Relaxed structures from a DFT study of the reaction O-SiH3* + iPrOH → O-SiH2(OiPr)* + H2 (co-reactant's ligand exchange; following O-H* + SiH3(NiPr2) → O-SiH3* + HNiPr2; the grafted Si is bonded to one O of the surface) on α-cristobalite SiO2(101) with 4.9 single silanols per nm²

They can include metastable forms, forms that only their symmetry keeps from distorting, and reference structures, such as a clean host or a free molecule. Many lattices were held, and may come from another functional. Learned potentials proposed many of the starting structures, and made any amorphous part.

A slab (3 C, 24 H, 65 O and 33 Si atoms), relaxed in r2SCAN+rVV10 with the first 40 atoms held:
125
Lattice="12.8567 0 0 -2.0524 12.6918 0 0 0 27.5" pbc="T T F"
H 7.08 2.814 6
H 3.353 5.987 6
H -0.375 9.16 6
H 8.755 12.333 6
H 1.73 0.184 6.474
H 10.859 3.357 6.474
H 7.132 6.53 6.474
H 3.405 9.703 6.474
O 5.86 1.102 7.332
O 2.133 4.275 7.332
O 11.262 7.448 7.332
O 7.535 10.621 7.332
Si 6.589 2.542 7.355
Si 2.862 5.715 7.355
Si -0.866 8.888 7.355
Si 8.264 12.061 7.355
Si 2.254 0.295 7.843
O 9.267 0.518 7.773
Si 11.383 3.467 7.843
O 5.539 3.691 7.773
Si 7.656 6.64 7.843
O 1.812 6.864 7.773
Si 3.929 9.813 7.843
O 10.941 10.037 7.773
O 0 2.816 7.898
O 9.129 5.989 7.898
O 5.402 9.162 7.898
O 1.675 12.335 7.898
Si 5.232 0.017 8.345
O 2.383 1.84 8.29
Si 1.505 3.19 8.345
O 11.512 5.013 8.29
Si 10.634 6.363 8.345
O 7.785 8.186 8.29
Si 6.907 9.536 8.345
O 4.058 11.358 8.29
O 7.806 2.577 8.414
O 4.078 5.75 8.414
O 0.351 8.923 8.414
O 9.481 12.096 8.414
Si 9.108 1.72 8.854
O 10.408 2.678 8.865
Si 5.379 4.893 8.855
O 6.681 5.848 8.865
Si 1.651 8.066 8.855
O 2.954 9.021 8.866
Si 10.775 11.238 8.85
O -0.773 12.187 8.868
O 5.232 0.624 9.845
O 1.529 3.842 9.816
O 10.665 7.007 9.822
O 6.945 10.178 9.82
O 10.526 10.663 10.338
O 8.938 1.151 10.356
O 5.194 4.331 10.361
O 1.456 7.504 10.359
O 0.115 2.139 11.227
O 9.193 5.341 11.221
O 5.453 8.526 11.213
Si 4.599 0.409 11.316
Si 0.863 3.577 11.254
Si 9.984 6.755 11.256
Si 6.257 9.935 11.251
O 1.727 11.7 11.336
O -0.184 4.765 11.584
O 8.962 7.96 11.585
O 5.252 11.154 11.566
O 3.61 1.64 11.655
Si 9.413 1.372 11.892
Si 5.663 4.554 11.898
Si 1.917 7.696 11.902
Si 11.031 10.843 11.864
O -0.361 10.187 12.017
O 3.398 7.104 12.142
O 10.888 0.773 12.154
O 7.132 3.942 12.159
O 9.516 2.939 12.268
O 5.782 6.124 12.268
O 2.013 9.255 12.321
O -1.671 12.401 12.264
O 5.778 0.404 12.423
Si 12.446 1.113 12.378
O 2.024 3.633 12.373
Si 8.683 4.316 12.376
O 11.138 6.765 12.391
Si 4.942 7.499 12.365
O 7.406 9.937 12.389
Si 1.147 10.617 12.391
Si -0.403 5.886 12.736
Si 8.723 9.069 12.743
O 8.359 0.591 12.833
Si 3.34 2.781 12.781
O 0.872 6.878 12.832
O 9.994 10.067 12.839
Si 5.065 12.247 12.753
O 4.612 3.786 12.856
O -0.146 1.806 13.831
O 8.924 5.02 13.831
O 5.163 8.219 13.816
O 1.209 11.253 13.868
H 0.777 1.799 14.134
O -0.759 5.155 14.149
O 2.948 2.133 14.209
H 9.837 4.981 14.155
H 6.072 8.196 14.152
O 8.372 8.325 14.15
H 4.929 10.52 14.164
O 4.913 11.486 14.178
H -0.394 4.272 14.292
H 8.699 7.424 14.265
H 3.527 1.44 14.61
H 5.57 2.613 15.141
H 6.876 1.41 15.194
O 4.447 0.266 15.41
Si 1.78 11.432 15.378
H 2.788 10.398 15.673
C 6.123 1.931 15.79
H 0.642 11.335 16.319
C 5.199 0.935 16.459
H 6.637 2.527 16.549
H 4.608 12.068 16.711
H 4.46 1.47 17.071
C 3.9 12.633 17.321
H 3.225 11.936 17.826
H 6.509 0.479 18.092

A slab (3 C, 24 H, 65 O and 33 Si atoms), relaxed in r2SCAN+rVV10 with the first 40 atoms held:
125
Lattice="12.8567 0 0 -2.0524 12.6918 0 0 0 27.5" pbc="T T F"
H 7.08 2.814 6
H 3.353 5.987 6
H -0.375 9.16 6
H 8.755 12.333 6
H 1.73 0.184 6.474
H 10.859 3.357 6.474
H 7.132 6.53 6.474
H 3.405 9.703 6.474
O 5.86 1.102 7.332
O 2.133 4.275 7.332
O 11.262 7.448 7.332
O 7.535 10.621 7.332
Si 6.589 2.542 7.355
Si 2.862 5.715 7.355
Si -0.866 8.888 7.355
Si 8.264 12.061 7.355
Si 2.254 0.295 7.843
O 9.267 0.518 7.773
Si 11.383 3.467 7.843
O 5.539 3.691 7.773
Si 7.656 6.64 7.843
O 1.812 6.864 7.773
Si 3.929 9.813 7.843
O 10.941 10.037 7.773
O 0 2.816 7.898
O 9.129 5.989 7.898
O 5.402 9.162 7.898
O 1.675 12.335 7.898
Si 5.232 0.017 8.345
O 2.383 1.84 8.29
Si 1.505 3.19 8.345
O 11.512 5.013 8.29
Si 10.634 6.363 8.345
O 7.785 8.186 8.29
Si 6.907 9.536 8.345
O 4.058 11.358 8.29
O 7.806 2.577 8.414
O 4.078 5.75 8.414
O 0.351 8.923 8.414
O 9.481 12.096 8.414
Si 9.109 1.72 8.854
O 10.408 2.678 8.865
Si 5.379 4.893 8.856
O 6.681 5.848 8.865
Si 1.65 8.065 8.854
O 2.953 9.021 8.866
Si 10.776 11.238 8.85
O -0.773 12.188 8.868
O 5.225 0.63 9.843
O 1.525 3.846 9.813
O 10.665 7.008 9.822
O 6.945 10.178 9.82
O 10.534 10.662 10.34
O 8.94 1.15 10.357
O 5.195 4.33 10.362
O 1.455 7.493 10.353
O 0.124 2.138 11.232
O 9.2 5.338 11.221
O 5.462 8.519 11.214
Si 4.598 0.413 11.317
Si 0.865 3.58 11.254
Si 9.986 6.754 11.256
Si 6.262 9.929 11.253
O 1.736 11.698 11.333
O -0.186 4.763 11.588
O 8.963 7.957 11.588
O 5.252 11.145 11.572
O 3.606 1.636 11.676
Si 9.419 1.366 11.892
Si 5.668 4.55 11.898
Si 1.923 7.686 11.893
Si 11.04 10.842 11.866
O -0.351 10.187 12.023
O 3.403 7.091 12.13
O 10.895 0.77 12.153
O 7.138 3.936 12.154
O 9.519 2.933 12.27
O 5.791 6.119 12.27
O 2.026 9.246 12.301
O -1.663 12.4 12.266
O 5.787 0.412 12.415
Si 12.453 1.112 12.381
O 2.033 3.646 12.364
Si 8.688 4.311 12.374
O 11.142 6.767 12.39
Si 4.945 7.49 12.364
O 7.412 9.936 12.39
Si 1.163 10.608 12.384
Si -0.4 5.888 12.736
Si 8.73 9.069 12.745
O 8.367 0.58 12.833
Si 3.34 2.79 12.791
O 0.878 6.875 12.829
O 10.002 10.065 12.838
Si 5.066 12.245 12.751
O 4.621 3.781 12.861
O -0.142 1.802 13.835
O 8.928 5.015 13.829
O 5.154 8.21 13.816
O 1.258 11.228 13.864
H 0.783 1.814 14.132
O 2.919 2.171 14.222
H 9.842 4.982 14.151
O -0.757 5.163 14.153
H 6.061 8.19 14.159
O 8.383 8.329 14.155
H 4.91 10.531 14.177
O 4.884 11.497 14.179
H -0.381 4.287 14.308
H 8.707 7.427 14.27
H 3.498 1.524 14.691
H 6.305 1.857 14.696
Si 1.685 11.474 15.407
O 4.33 0.313 15.506
C 6.025 1.99 15.743
H 5.288 2.797 15.802
H 2.716 10.515 15.858
H 0.455 11.368 16.219
H 4.16 12.605 16.244
C 5.466 0.711 16.327
H 6.914 2.297 16.299
C 5.011 0.865 17.763
H 4.231 1.629 17.836
H 2.56 12.617 18.155
H 5.851 1.165 18.394

A slab (3 C, 24 H, 65 O and 33 Si atoms), relaxed in r2SCAN+rVV10 with the first 40 atoms held:
125
Lattice="12.8567 0 0 -2.0524 12.6918 0 0 0 27.5" pbc="T T F"
H 7.08 2.814 6
H 3.353 5.987 6
H -0.375 9.16 6
H 8.755 12.333 6
H 1.73 0.184 6.474
H 10.859 3.357 6.474
H 7.132 6.53 6.474
H 3.405 9.703 6.474
O 5.86 1.102 7.332
O 2.133 4.275 7.332
O 11.262 7.448 7.332
O 7.535 10.621 7.332
Si 6.589 2.542 7.355
Si 2.862 5.715 7.355
Si -0.866 8.888 7.355
Si 8.264 12.061 7.355
Si 2.254 0.294 7.843
O 9.266 0.518 7.774
Si 11.383 3.467 7.843
O 5.539 3.691 7.774
Si 7.656 6.64 7.843
O 1.812 6.864 7.774
Si 3.929 9.813 7.843
O 10.942 10.037 7.774
O 0 2.816 7.898
O 9.129 5.989 7.898
O 5.402 9.162 7.898
O 1.675 12.335 7.898
Si 5.232 0.017 8.345
O 2.383 1.84 8.29
Si 1.505 3.19 8.345
O 11.512 5.013 8.29
Si 10.634 6.363 8.345
O 7.785 8.186 8.29
Si 6.907 9.536 8.345
O 4.058 11.358 8.29
O 7.806 2.577 8.414
O 4.078 5.75 8.414
O 0.351 8.923 8.414
O 9.48 12.096 8.414
Si 9.109 1.719 8.854
O 10.408 2.678 8.866
Si 5.379 4.893 8.856
O 6.681 5.848 8.866
Si 1.651 8.066 8.854
O 2.954 9.021 8.867
Si 10.776 11.238 8.851
O -0.773 12.189 8.868
O 5.223 0.63 9.843
O 1.525 3.848 9.813
O 10.662 7.007 9.823
O 6.95 10.179 9.819
O 10.539 10.661 10.341
O 8.938 1.145 10.355
O 5.194 4.332 10.363
O 1.456 7.498 10.355
O 0.12 2.145 11.232
O 9.198 5.342 11.231
O 5.466 8.519 11.212
Si 4.599 0.415 11.318
Si 0.863 3.586 11.254
Si 9.986 6.758 11.26
Si 6.263 9.931 11.25
O 1.734 11.703 11.341
O -0.185 4.771 11.587
O 8.965 7.962 11.594
O 5.25 11.145 11.563
O 3.608 1.64 11.677
Si 9.419 1.363 11.889
Si 5.667 4.552 11.899
Si 1.925 7.692 11.894
Si 11.043 10.847 11.867
O -0.349 10.192 12.035
O 10.895 0.768 12.149
O 3.406 7.097 12.129
O 7.136 3.935 12.154
O 9.517 2.931 12.265
O 5.792 6.12 12.273
O 2.028 9.252 12.306
O -1.658 12.406 12.26
O 5.79 0.413 12.412
Si 12.452 1.115 12.379
O 2.031 3.651 12.363
Si 8.686 4.308 12.378
O 11.143 6.772 12.393
Si 4.948 7.493 12.363
O 7.411 9.943 12.39
Si 1.166 10.614 12.395
Si -0.399 5.894 12.738
Si 8.73 9.078 12.747
Si 5.067 12.242 12.745
O 8.369 0.575 12.831
Si 3.338 2.794 12.791
O 0.881 6.881 12.83
O 10.002 10.074 12.839
O 4.618 3.786 12.861
O -0.145 1.8 13.835
O 8.923 4.999 13.839
O 5.158 8.217 13.814
O 1.267 11.232 13.877
H 0.78 1.81 14.134
O 2.916 2.176 14.222
H 9.837 4.964 14.162
O -0.755 5.171 14.155
H 6.064 8.196 14.158
O 8.378 8.347 14.16
H 4.909 10.52 14.163
O 4.885 11.486 14.169
H -0.363 4.305 14.322
H 8.725 7.457 14.296
H 6.305 1.87 14.593
H 3.502 1.534 14.691
Si 1.721 11.495 15.411
O 4.359 0.339 15.492
C 6.06 2.022 15.646
H 5.328 2.832 15.715
H 2.761 10.543 15.853
H 6.968 2.336 16.167
H 0.506 11.393 16.244
H 4.211 12.648 16.187
C 5.519 0.755 16.271
C 5.105 0.943 17.717
H 4.328 1.709 17.794
H 4.72 0.013 18.144
H 5.965 1.259 18.314

A slab (3 C, 24 H, 65 O and 33 Si atoms), relaxed in r2SCAN+rVV10 with the first 40 atoms held:
125
Lattice="12.8567 0 0 -2.0524 12.6918 0 0 0 27.5" pbc="T T F"
H 7.08 2.814 6
H 3.353 5.987 6
H -0.375 9.16 6
H 8.755 12.333 6
H 1.73 0.184 6.474
H 10.859 3.357 6.474
H 7.132 6.53 6.474
H 3.405 9.703 6.474
O 5.86 1.102 7.332
O 2.133 4.275 7.332
O 11.262 7.448 7.332
O 7.535 10.621 7.332
Si 6.589 2.542 7.355
Si 2.862 5.715 7.355
Si -0.866 8.888 7.355
Si 8.264 12.061 7.355
Si 2.254 0.295 7.843
O 9.267 0.518 7.773
Si 11.383 3.467 7.843
O 5.539 3.691 7.773
Si 7.656 6.64 7.843
O 1.812 6.864 7.773
Si 3.929 9.813 7.843
O 10.941 10.037 7.773
O 0 2.816 7.898
O 9.129 5.989 7.898
O 5.402 9.162 7.898
O 1.675 12.335 7.898
Si 5.232 0.017 8.345
O 2.383 1.84 8.29
Si 1.505 3.19 8.345
O 11.512 5.013 8.29
Si 10.634 6.363 8.345
O 7.785 8.186 8.29
Si 6.907 9.536 8.345
O 4.058 11.358 8.29
O 7.806 2.577 8.414
O 4.078 5.75 8.414
O 0.351 8.923 8.414
O 9.481 12.096 8.414
Si 10.776 11.237 8.85
Si 9.108 1.719 8.854
O 10.408 2.677 8.865
Si 5.379 4.893 8.856
O 6.682 5.848 8.865
Si 1.651 8.066 8.853
O 2.954 9.021 8.867
O -0.773 12.188 8.868
O 5.226 0.63 9.844
O 1.524 3.844 9.815
O 10.666 7.008 9.822
O 6.947 10.179 9.82
O 10.534 10.658 10.338
O 8.937 1.149 10.357
O 5.194 4.332 10.362
O 1.456 7.495 10.353
O 0.127 2.136 11.237
O 9.209 5.331 11.223
O 5.469 8.514 11.21
Si 4.6 0.41 11.318
Si 0.867 3.578 11.258
Si 9.989 6.751 11.257
Si 6.265 9.926 11.252
O 1.734 11.698 11.331
O -0.182 4.762 11.596
O 8.961 7.948 11.59
O 5.252 11.138 11.573
O 3.609 1.633 11.679
Si 9.419 1.361 11.891
Si 5.67 4.549 11.898
Si 1.926 7.689 11.891
Si 11.042 10.836 11.863
O -0.349 10.183 12.021
O 10.896 0.763 12.145
O 7.141 3.935 12.149
O 3.407 7.094 12.126
O 9.52 2.927 12.276
O 5.792 6.117 12.276
O 2.03 9.25 12.302
O -1.661 12.394 12.261
O 5.789 0.405 12.416
Si 12.453 1.105 12.381
O 2.038 3.645 12.365
Si 8.691 4.306 12.375
O 11.146 6.768 12.389
Si 4.949 7.49 12.362
O 7.416 9.933 12.389
Si 1.164 10.609 12.384
Si -0.396 5.892 12.74
Si 8.731 9.063 12.745
O 8.369 0.572 12.832
Si 3.344 2.787 12.793
O 0.883 6.879 12.829
O 10.005 10.058 12.836
Si 5.068 12.238 12.752
O 4.625 3.778 12.861
O -0.147 1.784 13.839
O 8.926 5.012 13.83
O 5.156 8.216 13.812
O 1.258 11.232 13.863
H 0.777 1.795 14.139
O 2.925 2.171 14.226
H 9.838 4.975 14.158
O -0.757 5.18 14.162
H 6.062 8.199 14.156
O 8.383 8.326 14.156
H 4.9 10.521 14.172
O 4.89 11.488 14.179
H -0.356 4.322 14.343
H 8.702 7.422 14.27
H 3.503 1.527 14.698
H 6.289 1.834 14.678
Si 1.677 11.473 15.41
O 4.325 0.311 15.524
C 6.042 1.968 15.734
H 5.323 2.788 15.818
H 2.705 10.51 15.86
H 0.443 11.366 16.215
H 4.161 12.583 16.236
C 5.477 0.697 16.328
H 6.954 2.256 16.264
C 5.047 0.86 17.772
H 4.279 1.633 17.856
H 2.591 12.618 18.173
H 5.902 1.151 18.389
